compound; space group; system; theory; remark; result
amorphous Ga2O3 (a-Ga2O3); -; "O atom (bonded to 3 Ga; 3.18 Å from the defect) at an O vacancy (charge +2; the missing O was bonded to 3 Ga; nearest metals Ga at 1.6 Å, Ga at 2.1 Å, Ga at 2.2 Å, Ga at 3.1 Å and Ga at 3.3 Å)"; r2SCAN; "such values missed their lab check; a learned potential made the glass; includes a lasting rearrangement of the glass"; "¹⁷O QCC (C_Q) 3.78 MHz; electric-field-gradient (EFG) asymmetry η 0.86"
adsorbed BCl3 on a GaN(0001) surface with H on 75% of the top Ga atoms; -; molecular adsorption, coverage 0.95 nm⁻²; r2SCAN+rVV10; "the slab has an unscreened polarization field; a bond of the surface opens"; "distortion energy of the surface on adsorption 1.49 eV; ΔE_def of the adsorbate 1.64 eV; interaction energy between the deformed adsorbate and the deformed surface -4.94 eV; nonlocal correlation contribution to the adsorption energy (dispersion) -0.41 eV; change in zero-point vibrational energy on adsorption 0.03 eV; highest harmonic wavenumber of the adsorbate 830 cm^-1"
rock-salt MgO; -; Ga_Mg–V_O complex, charge 0, spin 1/2, about C4v symmetry, nucleus: Ga with 5 O at 2.23 to 2.34 Å, part of the defect and with the most spin; r2SCAN on HSE06 geometries; "the isotropic part lacks core polarization; in a test radical the isotropic part was over 25% off the all-electron value"; "isotropic hyperfine parameter a(⁶⁹Ga) 5274 MHz; Ga-69 dipolar hyperfine constant A_dip (A∥ = A_iso + 2A_dip) -7.10 MHz"
BSG dielectric containing four boron atoms per 15 silicon atoms (represented by Si30B8O72); -; one CO2 molecule; r2SCAN on r2SCAN+rVV10 geometries; "not checked against measurements; the glass is a bond-switching model"; median percolation barrier for permeation through 5 glass cells, each measured from the free gas 1.06 eV
tetragonal Nb-Al compound NbAl3; I4/mmm, tetragonal; Co_Nb center; r2SCAN; not checked against measurements; Co impurity formation energy, referenced to bulk Co and bulk Nb 1.97 eV
MoP; P-6m2; dissolved Fe, rich limits set by the pure elements or spontaneous vacancies, ignoring other compounds; optB86b-vdW on r2SCAN geometries; not checked against measurements; "equilibrium activation energy for diffusion by the interstitial mechanism, relative to its most stable site (Mo-rich limit) 3.45 eV; equilibrium activation energy for diffusion by the interstitial mechanism, relative to its most stable site (P-rich limit) 4.82 eV"
initially bare a-Al2O3 with 7.2 HCl adsorbed per nm²; -; removal of one surface atom as AlCl3(g), 1.11 nm² supercell; HSE06//r2SCAN+rVV10; "not checked against measurements; a rebuilt layer, which a real surface needn't reach; an upper bound; one patch of a glass that a learned potential made"; energy of removal at the most favourable site found, using surface ligands where any are needed 3.87 eV
clean Cu(110); -; "C atom (in C2H5Zn; bonded to 3 H and C) of the adsorbed product of the step ZnEt2 → ZnEt* + Et*, surface concentration Γ = 0.93 nm⁻²"; r2SCAN ΔSCF on r2SCAN+rVV10 geometries; "not checked against measurements; the product may have lower forms"; "C 1s CLS (reference: C bonded to 3 H and C in gas-phase Et2Zn, work function φ of the adsorbate-free surface added) -1.64 eV; initial-state part of the C 1s shift (relative to C bonded to 3 H and C in gaseous ZnEt2, after adding the adsorbate-free surface's work function) 0.28 eV; final-state (screening) part of the C 1s shift (relative to C bonded to 3 H and C in gaseous ZnEt2, after adding the adsorbate-free surface's work function) -1.92 eV"
Y-doped tetragonal (P42/nmc) HfO2 with Y on 12.5% of cation sites and compensating vacancies on 3.12% of O sites; -; epitaxial constraint: polar phase (001), biaxial strain +2%, orientation of lowest energy for this phase, 1 SQS, Hf28Y4O62; PBEsol; "not checked against measurements; the tetragonal cell is distorted, and is tetragonal only on average"; "shortest cell edge in the pseudocubic setting 5.076 angstrom; intermediate axis length of the pseudocubic unit cell 5.156 angstrom; maximum pseudocubic lattice parameter 5.344 angstrom"
bare Ge(100), with buckled dimers (p(2×2)); -; "N atom (in C2H6N; bonded to 2 C, and to Ge of the surface) of the adsorbed product of the step Zr(NMe2)4 → Zr(NMe2)3* + NMe2*, coverage 0.78 per nm²"; HSE06 ΔSCF on r2SCAN+rVV10 geometries; "not checked against measurements; the product may have lower forms"; N 1s CLS (reference: N coordinated to 2 C and 1 Zr in a free Zr(NMe2)4 molecule) -0.29 eV
gas-phase reaction RuCp2 + Si(NH2)(OSiH3)3 → Ru(NH2)Cp + Si(OSiH3)3(cyclo[CHCHCHCHCH]); -; "second reactant: a molecular model of an amino group on oxide; surface modeled: silicon oxynitride"; PBE0-D3(BJ)//ωB97X-D3(BJ); not checked against measurements; ΔH of reaction at 298 K 330.8 kJ mol⁻¹
HfO2 on (001)-oriented Si; -; "added P atom (bonded to 2 Si at 2.20 to 2.21 Å with an angle of 104°; 0.4 Å into the Si from the interface) at a Si dangling bond (backed by two Si and one O) with P in place of the Si (charge -2; 0.4 Å into the Si from the interface) in a stack"; HSE06; "one small model of the interface; includes a wider rearrangement of the stack"; q_IAO(P) in the ground state -0.53 e
the product complex of the gas-phase ligand exchange Co(acac)2 + SiH2Cl2 → Co(acac)Cl + SiH2ClOC(CH3)(CHC(CH3)(O)); -; "quartet; acac: acetylacetonate"; ωB97M-V//ωB97X-D3(BJ); not checked against measurements; ΔH_298 with respect to the isolated reactants -52.7 kJ mol⁻¹
Ir24Ta36N40 (amorphous); -; quenched from the liquid, stationary atoms; PBEsol + Kubo-Greenwood; "the same calculation in r2SCAN missed its lab check on glasses; the true value may be far higher, owing to localization; its elements have begun to separate, so it may depend on the cell's size; a learned potential made the glass"; residual (temperature-independent) part of the resistivity 377 μΩ-cm
Al(CH3)3* ⟶ Al(CH3)2* + CH3* on Al/Co-terminated CoAl(110) with an Cl areal density of 6.6 atoms per nm²; -; supercell area of 0.91 nm²; harmonic transition-state theory on RPBE//rev-vdW-DF2; "the saddle has no imaginary mode on a rigid slab; the layer rearranges into a higher form than its reference, and a lower one may exist; any barrier to entering the layer is left out; DFT didn't follow the whole path"; log₁₀ of the reaction probability per gas-surface collision at 300 °C, without blocking by the layer -18.4
NiCl on δ-Ni2Si(100) in the b < a < c setting, Ni-terminated, precovered with CH3 (7.6 nm⁻²); -; supercell area of 1.05 nm²; optB88-vdW//rev-vdW-DF2; "the same calculation in rev-vdW-DF2 missed its lab check on clean surfaces; the surface itself rearranges; the layer rearranges into a higher form than its reference, and a lower one may exist; the search may have missed a lower arrangement of the layer"; "formation energy E_f with respect to solid nickel and gaseous HCl and H2 -0.57 eV; adsorption energy relative to that on the clean surface (positive = destabilized) 0.76 eV"
4H-SiC; -; Ir_i center, 4H polytype, charge -1, atom: Si with 3 C at 1.84 to 2.03 Å and 1 Ir at 2.15 Å, 2.2 Å from the defect; HSE06 ΔSCF on r2SCAN geometries; "such values missed their lab check; the frozen core may make Si's shifts 10 to 20% too large"; "Si 2p binding energy shift with respect to the corresponding site in the pristine bulk -0.93 eV; Si 2p binding energy minus its site-averaged value in the defect-free lattice -0.95 eV"
the product complex of the gas-phase ligand exchange WO2Cl2 + SiH(CH3)3 → WH(O)2Cl + SiCl(CH3)3; -; singlet; r2SCAN-D4//ωB97X-D3(BJ); not checked against measurements; ΔH_298 with respect to the isolated reactants -4.8 kJ mol⁻¹
Si/Ti-terminated TiSi(210) with N in a subsurface interstitial position; -; axes b < c < a, the most weakly bound atom of an adsorbed layer of 5.1 N atoms/nm² (5 per cell), with the others left on the surface, most stable site up to 2.15 Å deep; BEEF-vdW on rescaled rev-vdW-DF2 geometries; the same calculation in rev-vdW-DF2 missed its lab check on pure metals; energy referenced to nitrogen adsorbed on the surface 0.44 eV
clean (100) surface of cubic TaN after uptake of 10.4 O atoms/nm²; -; removal of one surface atom as TaO2(g), 0.77 nm² supercell; r2SCAN+rVV10; "not checked against measurements; a lower structure may exist; a rebuilt layer, which a real surface needn't reach; an upper bound; r2SCAN+rVV10's magnetism here may be an artefact; the slab may be too thin; the starting surface has a lower form"; energy of removal at the most favourable site found, using surface ligands where any are needed 9.37 eV
zinc-blende GaAs; F-43m; vanadium (V, which isn't a vacancy) on Ga's site, charge -1, spin 3/2, about C3v symmetry, nucleus: V with 4 As at 2.50 to 2.51 Å, part of the defect and with the most spin; r2SCAN on HSE06 geometries; "transition-metal guests' couplings missed their lab check; the orbital term is left out, and may be large"; "isotropic ⁵¹V hyperfine coupling constant 3.96 MHz; A_dip(⁵¹V) (A∥ = A_iso + 2A_dip) 9.35 MHz"
indium-doped HfO2 in the polar Pca2_1 phase, In on 6.25% of cation sites with compensating V_O on 1.56% of O sites; -; (111) layer under equibiaxial strain of -2%, one Hf30In2O63 special quasi-random cell, domain-wall-free switching through Pbcm with oxygen displaced across the cation layers; r2SCAN+rVV10; "this method missed its lab check; real films switch at far lower fields"; "forward-switching intrinsic Ec, from the steepest gradient of the energy–polarization path 21.5 MV/cm; intrinsic coercive field from the maximum slope of the switching path, backward 18.6 MV/cm"
HfZrO4; Pc; Sc on Hf's site next to a vacancy of O, on the O site with 2 Hf + 2 Zr neighbours at a mean 2.19 Å, net spin 1 μB at charge 0 and 0 μB at charge -1, in a metastable form at charge 0; DD-r2SCAN; such barriers missed their lab check, and real ones can be far lower; "ΔEb for electron capture, q = 0 (classical, from potential energy curves along the configuration coordinate) 0.26 eV; electron capture barrier from Marcus theory (initial charge state 0) 0.21 eV"
MgZnSe2; P-4m2; Ru on Mg's site, an ordered alloy; r2SCAN+rVV10 with HSE06 band edges; -; "zero-phonon line for electron capture in charge state +2 2.18 eV; E_rel (e⁻ capture at q = +2) 0.34 eV; mean phonon energy Eph for capture of an electron by the +2 charge state 22 meV; Huang–Rhys factor S (lower bound, electron capture, q = +2) 15.5; classical NMP barrier (e⁻ capture, initial charge state +2) 2.54 eV; full width at half maximum of the emission band at 300 K for electron capture at charge +2 0.32 eV"